Sm5Pt2Te2 (Cmce) by Boltzmann equation in r²SCAN (remark: without scattering by electrons; metallic, and in good metals electrons carry most of the heat; the lattice part leaves out scattering by electrons, so may be too high) → ratio of maximum to minimum directional lattice thermal conductivity at 300 K from the Boltzmann transport equation with the r2SCAN functional 1.10, lowest principal lattice thermal conductivity at 300 K from the phonon Boltzmann equation with r2SCAN force constants 0.76 W/mK, Tr(κL)/3 (r2SCAN, T = 300 K) 0.80 W/mK
Zn2SnSiAs4 (I-4) by Boltzmann equation in r²SCAN → ratio of maximum to minimum directional lattice thermal conductivity at 300 K from the Boltzmann transport equation with the r2SCAN functional 1.03, lowest principal lattice thermal conductivity at 300 K from the phonon Boltzmann equation with r2SCAN force constants 14.60 W/mK, mean fractional phonon linewidth ⟨Γ/ω⟩ at T = 300 K from r²SCAN 0.6 %, average κL at 300 K (BTE, r2SCAN) 14.94 W/mK
zincblende MgTe by Boltzmann equation in r²SCAN → ratio of maximum to minimum directional lattice thermal conductivity at 300 K from the Boltzmann transport equation with the r2SCAN functional 1.00, lowest principal lattice thermal conductivity at 300 K from the phonon Boltzmann equation with r2SCAN force constants 18.13 W/mK, mean fractional phonon linewidth ⟨Γ/ω⟩ at T = 300 K from r²SCAN 0.8 %, average κL at 300 K (BTE, r2SCAN) 18.13 W/mK
InAl7As8 (F-43m) by Boltzmann equation in r²SCAN → ratio of maximum to minimum directional lattice thermal conductivity at 300 K from the Boltzmann transport equation with the r2SCAN functional 1.00, lowest principal lattice thermal conductivity at 300 K from the phonon Boltzmann equation with r2SCAN force constants 35.90 W/mK, mean relative phonon linewidth at 300 K (BTE, r2SCAN) 0.33 %, average κL at 300 K (BTE, r2SCAN) 35.90 W/mK
chalcopyrite BeSnP2 by Boltzmann equation in r²SCAN → ratio of maximum to minimum directional lattice thermal conductivity at 300 K from the Boltzmann transport equation with the r2SCAN functional 1.12, lowest principal lattice thermal conductivity at 300 K from the phonon Boltzmann equation with r2SCAN force constants 33.02 W/mK, mean fractional phonon linewidth ⟨Γ/ω⟩ at T = 300 K from r²SCAN 0.3 %, average κL at 300 K (BTE, r2SCAN) 35.64 W/mK
Cu3PSe2S2 (Pmn2_1) by Boltzmann equation in r²SCAN → ratio of maximum to minimum directional lattice thermal conductivity at 300 K from the Boltzmann transport equation with the r2SCAN functional 1.37, lowest principal lattice thermal conductivity at 300 K from the phonon Boltzmann equation with r2SCAN force constants 2.20 W/mK, mean fractional phonon linewidth ⟨Γ/ω⟩ at T = 300 K from r²SCAN 3.5 %, average κL at 300 K (BTE, r2SCAN) 2.61 W/mK
CdPo (F-43m) by Boltzmann equation in r²SCAN+rVV10 (remark: without scattering by electrons) → ratio of maximum to minimum directional lattice thermal conductivity at 300 K from the Boltzmann transport equation with the r2SCAN functional 1.00, lowest principal lattice thermal conductivity at 300 K from the phonon Boltzmann equation with r2SCAN force constants 2.46 W/mK, average κ_lat (r2SCAN+vdW, 300 K) 2.46 W/mK
BiSb2Te3 (P-3m1) by Boltzmann equation in r²SCAN+rVV10 (remark: without scattering by electrons; metallic, and in good metals electrons carry most of the heat; the lattice part leaves out scattering by electrons, so may be too high) → ratio of maximum to minimum directional lattice thermal conductivity at 300 K from the Boltzmann transport equation with the r2SCAN functional 4.63, lowest directional κL at 300 K (r2SCAN+vdW) 0.414 W/mK, average κL at 300 K (BTE, r2SCAN) 1.42 W/mK
CaIn10O16 (R3m) by Boltzmann equation in r²SCAN → ratio of maximum to minimum directional lattice thermal conductivity at 300 K from the Boltzmann transport equation with the r2SCAN functional 1.10, lowest principal lattice thermal conductivity at 300 K from the phonon Boltzmann equation with r2SCAN force constants 5.34 W/mK, mean fractional phonon linewidth ⟨Γ/ω⟩ at T = 300 K from r²SCAN 1.8 %, average κL at 300 K (BTE, r2SCAN) 5.71 W/mK
Ge8Te7S (R3m) by Boltzmann equation in r²SCAN+rVV10 → ratio of maximum to minimum directional lattice thermal conductivity at 300 K from the Boltzmann transport equation with the r2SCAN functional 1.56, lowest principal lattice thermal conductivity at 300 K from the phonon Boltzmann equation with r2SCAN force constants 1.37 W/mK, mean relative phonon linewidth at 300 K (BTE, r2SCAN) 2.02 %, average κ_lat (r2SCAN+vdW, 300 K) 1.88 W/mK
AgZn2GaS4 (I-42m) by Boltzmann equation in r²SCAN → ratio of maximum to minimum directional lattice thermal conductivity at 300 K from the Boltzmann transport equation with the r2SCAN functional 1.17, lowest principal lattice thermal conductivity at 300 K from the phonon Boltzmann equation with r2SCAN force constants 4.34 W/mK, mean fractional phonon linewidth ⟨Γ/ω⟩ at T = 300 K from r²SCAN 1.7 %, average κL at 300 K (BTE, r2SCAN) 4.83 W/mK
Ho2C2Te (C2/c) by Boltzmann equation in r²SCAN (remark: without scattering by electrons; metallic, and in good metals electrons carry most of the heat; the lattice part leaves out scattering by electrons, so may be too high) → ratio of maximum to minimum directional lattice thermal conductivity at 300 K from the Boltzmann transport equation with the r2SCAN functional 1.49, lowest principal lattice thermal conductivity at 300 K from the phonon Boltzmann equation with r2SCAN force constants 1.85 W/mK, average κL at 300 K (BTE, r2SCAN) 2.23 W/mK, average lattice thermal conductivity at 300 K for a grain size of 20 nm (r2SCAN) 1.32 W/mK